DFT results

With r²SCAN+rVV10//rev-vdW-DF2, we obtain for the reaction Co(tmeda)Cl2* + SiI3* → Co(tmeda)Cl* + SiClI3* on Co/Si-terminated CoSi(100) (tmeda: tetramethylethylenediamine) (remark: this method puts whole depositions too far uphill; the energy of spin polarization is rev-vdW-DF2's; an adsorbate has partly split; the slab's lower magnetic state isn't used) a ΔrE for separately adsorbed species of 0.45 eV. With DFT (r2SCAN), we obtain for As on Si's site next to a vacancy of C in 4H-SiC (P63mc) (4H polytype, charge -1, on the C site with 4 Si at 1.89 Å and the Si site with 4 C at 1.89 to 1.90 Å, atom: Si with 3 C at 1.93 to 2.08 Å and 2 Si at 2.56 Å, 1.5 Å from the defect) (remark: the vacancy's electrons may be shared out unevenly) a QTAIM atomic charge of Si in the ground state of 1.85 e and a defect-induced change in the Bader charge on silicon of -0.88 e. Calculations on OH(ads) on clean W(110) (adsorbed as the whole molecule, 0.88 per square nanometre) with RPBE (remark: the same calculation in r2SCAN+rVV10 missed its lab check) yield an adsorption energy (negative if bound) of -3.75 eV. With LC-ωPBE-D3(BJ)/SMD//B3LYP-D4, we obtain for Si–Si bond scission by OH⁻ in water for the silicon model cluster SiF3–SiH3 (plus 3 explicit H2O, etchant conc. 1 M, proceeding associatively) (remark: this method missed its lab check) a Gibbs free energy of the product complex relative to the separated reactants at 25 °C of -171.8 kJ/mol.